Crystal, System, Method, Remark, log10 of the elementary-step rate per free surface site in s⁻¹ from the gas at p = 1 Torr and T = 25 °C, log10 of the elementary-step rate per free surface site in s⁻¹ from the gas at p = 1 Torr and T = 250 °C, log10 of the elementary-step rate per free surface site in s⁻¹ from the gas at p = 1 Torr and T = 600 °C, "log10 k (k in s⁻¹, reaction from the adsorbed state, 25 °C)"
Ge(100)-2×1 with the dangling bond of every dimer atom saturated by one F, "etch step (*Ge)2(*GeF)GeF + H2O(g) → (*Ge)2GeF(OH) + *GeHF (H2O breaking the Ge-Ge dimer bond), in-plane cell area of 1.28 nm²", transition-state theory on RPBE//r2SCAN+rVV10, r2SCAN+rVV10 missed its lab check on barriers, -7.9, -3.6, -1.2, 0.6